Simulation summary

When Ir3Mn2Ni3 (P4mm) is calculated with DFT-LDA, the mean density of states in a window of roughly ±0.2 eV centred on EF is 0.943 states/eV per atom, the electron spin polarization in an energy window around EF is 19.08 % and the maximum local spin moment is 2.563 μ_B. We ran DFT (PBEsol) on TiNbGe2Si2 (F222) (-1% uniaxial strain along [010]) and found that its mean density of states in a window of roughly ±0.2 eV centred on EF is 0.269 states/eV per atom, its elastic strain energy is 1.486 meV per atom and its uniaxial tensile stress (negative in compression) is -3.144 GPa. When BaO2SV (Pmm2) (uniaxial strain ∥ [010]: +2.25%, transverse dimensions constant) is calculated with rev-vdW-DF2, the mean density of states in a window of roughly ±0.2 eV centred on EF is 0.446 states/eV per atom, the electron spin polarization in an energy window around EF is 78.15 % and the maximum local spin moment is 0.744 μ_B. We ran DFT (r2SCAN) on a nanosheet of CuNiO4 and found that its mean density of states in a window of roughly ±0.2 eV centred on EF is 0.326 states/eV per atom, its electron spin polarization in an energy window around EF is 98.52 % and its maximum local spin moment is 0.446 μ_B. We ran DFT (r2SCAN) on NbCr2CN2 (P3m1) (on the lattice of NbW2CN2) (remark: doubtful) and found that its mean density of states in a window of roughly ±0.2 eV centred on EF is 0.446 states/eV per atom. We ran DFT (PBE) on BaCuO3Pb (Imm2) (under an applied pressure of 2.5 GPa) and found that its mean density of states in a window of roughly ±0.2 eV centred on EF is 0.129 states/eV per atom. When AlB3N2Sb2 (R3m) is calculated with revTPSS, the mean density of states in a window of roughly ±0.2 eV centred on EF is 0.111 states/eV per atom. We ran PBE+SOC on B1 NSc and found that its mean density of states in a window of roughly ±0.2 eV centred on EF is 0.023 states/eV per atom. When BeLa (Pm-3m) is calculated with DFT (PBEsol), the mean density of states in a window of roughly ±0.2 eV centred on EF is 0.841 states/eV per atom and the average Fermi velocity is 4.860 10⁵ m/s. When C5Si3 (P3m1) is calculated with DFT (r2SCAN), the mean density of states in a window of roughly ±0.2 eV centred on EF is 0.147 states/eV per atom. When CHfMoSi (R3m) (in the unit cell of NbMoCSi) is calculated with LAK, the mean density of states in a window of roughly ±0.2 eV centred on EF is 0.458 states/eV per atom and the average Fermi velocity is 3.981 10⁵ m/s. We ran PBE+D3(BJ) on BiSe4Ta (P-6m2) ((0001)-plane biaxial strain: +3%) and found that its mean density of states in a window of roughly ±0.2 eV centred on EF is 0.828 states/eV per atom, its elastic strain energy is 15.18 meV per atom and its ⟨σ∥⟩ (tension positive) is 3.321 GPa. We ran DFT (PBEsol) on MoN2Zr (P-6m2) and found that its mean density of states in a window of roughly ±0.2 eV centred on EF is 0.273 states/eV per atom and its average Fermi velocity is 2.389 10⁵ m/s. When PTa (P63/mmc) (under an applied pressure of 2.5 GPa) is calculated with DFT (PBE), the mean density of states in a window of roughly ±0.2 eV centred on EF is 0.351 states/eV per atom and the average Fermi velocity is 3.804 10⁵ m/s. When Se (Pm-3m) is calculated with DFT (r2SCAN), the mean density of states in a window of roughly ±0.2 eV centred on EF is 0.466 states/eV per atom and the average Fermi velocity is 16.55 10⁵ m/s. We ran r2SCAN+rVV10 on O6RuSr2Zr (P4/mmm) (remark: not the ground state; doubtful) and found that its mean density of states in a window of roughly ±0.2 eV centred on EF is 0.184 states/eV per atom and its maximum local spin moment is 1.483 μ_B.